mBEEF gives the (0 1 0) face of BaScAuTe3 (P21/m) (13.0 Å film) (remark: doubtful: it includes the strain energy of another functional's geometry) an E_surf of 0.38 J/m².

PET-OMat-S (machine-learned potential) gives a Cd dopant on a Na site in CsNa2As (Pmmn) (1 in 16) a substitutional energy of 0.27 eV.